Simulation summary

Q: What does transition-state theory on rev-vdW-DF2//r²SCAN+rVV10 give for the reaction Mo(MeCp)(CO)2(NO) → O* + C8H7MoNO2* (Mo(MeCp)(CO)2(NO) = dicarbonyl(methylcyclopentadienyl)(nitrosyl)molybdenum) at a full inhibitor layer of aniline (bound by aniline → C6H6N* + ½ H2; 4.5 per nm²), less one molecule per cell, on bare TiN(100) slab (1.78 nm² cell, gas at 10 Pa) (remark: not checked against measurements; from a constrained structure, not a true saddle; the top may be a constrained point on the way into the layer; with estimated vibrations)?
A: The log10 of the probability of reaction per gas-surface collision at 250 °C is -7.5.

Q: What does transition-state theory on ωB97M-V//r²SCAN+rVV10 give for the reaction [C4H12NSi]* + Ru(cymene)(chd) → [C4H12NSi]Ru(cymene)* + chd (Ru(cymene)(chd) = (1,3-cyclohexadiene)(p-cymene)ruthenium) at a full inhibitor layer of bis(dimethylamino)dimethylsilane (bound by SiMe2(NMe2)2 + H* → SiC4H12N* + C2H7N; 2.1 per nm²) on a-SiO2 (4.1 OH/nm²) (1.45 nm² cell, gas at 10 Pa) (remark: not checked against measurements; no saddle was found; one patch of a glass that a learned potential made; the products lie above the transition state; the slab has a lower form; with estimated vibrations)?
A: The log10 of the probability of reaction per gas-surface collision at 250 °C is -27.0.

Task: estimate the transition-state theory on optB88-vdW//r²SCAN+rVV10 result for the reaction MoF6 → MoF4* + F* + F* at a full inhibitor layer of ethanol (bound by EtOH → C2H5O* + ½ H2; 5.9 per nm²) on clean molybdenum (110) surface (1.54 nm² cell, gas at 10 Pa) (remark: not checked against measurements; an upper limit; the inhibitors move aside, over an unknown barrier; with estimated vibrations).
Answer: log10 of the probability of reaction per gas-surface collision at 400 °C 0.0

Task: estimate the transition-state theory on rev-vdW-DF2//r²SCAN+rVV10 result for the reaction O-[C3H9Si]* + Hf(OiPr)4 → O-Hf(OiPr)3* + [C3H9Si]OiPr (Hf(OiPr)4 = tetraisopropoxohafnium) at a full inhibitor layer of (dimethylamino)trimethylsilane (bound by SiMe3(NMe2) + H* → SiC3H9* + C2H7N; 2.5 per nm²), less one molecule per cell, on amorphous HfO2 with 6.7 OH per nm² (1.19 nm² cell, gas at 10 Pa) (remark: not checked against measurements; an upper limit; one patch of a glass that a learned potential made; with estimated vibrations).
Answer: log10 of the probability of reaction per gas-surface collision at 250 °C 0.0

Q: What does transition-state theory on r²SCAN+rVV10 give for the reaction C2H2N3* + H2O → triazole + OH* at a full inhibitor layer of 1,2,4-triazole (bound by triazole → C2H2N3* + ½ H2; 5.4 per nm²) on clean copper (111) surface (1.48 nm² cell, gas at 10 Pa) (remark: this method missed its lab check on layers' densities and losses; an upper limit; from a constrained structure, not a true saddle; with estimated vibrations)?
A: The log10 of the probability of reaction per gas-surface collision at 250 °C is -4.3.